Simulation summary

ZrPb<sub>2</sub>O<sub>6</sub> in P4<sub>2</sub>/mnm, tetragonal; HSE06; computed direct band gap 2.24 eV
ZnCuRbTe<sub>2</sub> in I-4m2, tetragonal; HSE06; computed direct band gap 1.93 eV; bandgap calculated with spin–orbit coupling (SOC) 1.69 eV
K2ZnCoO4 in Pc; HSE06; computed direct band gap 2.96 eV
Bi<sub>2</sub>BaTe<sub>2</sub>O<sub>12</sub> in P-3, trigonal; HSE06; computed direct band gap 2.96 eV
BaTe in P6<sub>3</sub>/mmc, hexagonal; HSE06; computed direct band gap 2.78 eV; bandgap calculated with spin–orbit coupling (SOC) 2.09 eV
AlLiAs in P-3m1, trigonal; r2SCAN; computed direct band gap 1.46 eV
ThBaP<sub>2</sub> in R-3m, rhombohedral; HSE06; computed direct band gap 1.03 eV; bandgap calculated with spin–orbit coupling (SOC) 0.73 eV
AlY<sub>5</sub>Si<sub>6</sub>O<sub>21</sub> in P1, triclinic; PBE0; computed direct band gap 7.08 eV; density 4.03 g/cc; signed distance to the hull of all other phases (positive above) 82 meV atom⁻¹
KB<sub>4</sub>CN<sub>3</sub> in P-6m2, hexagonal; HSE06; computed direct band gap 2.01 eV
CuHgBeInTe4 in I-4; HSE06; computed direct band gap 1.43 eV; bandgap calculated with spin–orbit coupling (SOC) 1.15 eV; density 6.39 g/cc; signed distance to the hull of all other phases (positive above) 12 meV atom⁻¹
BiHf7Si7O27(BO3)(O2) in Pm; HSE06; computed direct band gap 3.93 eV; bandgap calculated with spin–orbit coupling (SOC) 3.75 eV
CaLi<sub>2</sub>GeO<sub>4</sub> in I-42m, tetragonal; HSE06; computed direct band gap 6.23 eV
Nd3CuO6 in C2/m; HSE06 (remark: 4f levels left out); computed direct band gap 2.40 eV
Bi3Ga2RhO9 in P-3; HSE06+D3; computed direct band gap 2.73 eV; bandgap calculated with spin–orbit coupling (SOC) 2.63 eV; density 7.94 g/cc; signed distance to the hull of all other phases (positive above) 89 meV atom⁻¹
gamma-MnO<sub>2</sub> in C2/m, monoclinic; r2SCAN+U; computed direct band gap 1.42 eV; vs lab value: MnO2 (pyrolusite, P42/mnm): band gap = 0.25 eV
Be<sub>2</sub>MgF<sub>6</sub> in C2, monoclinic; HSE06; computed direct band gap 9.68 eV; density 2.08 g/cc; signed distance to the hull of all other phases (positive above) 39 meV atom⁻¹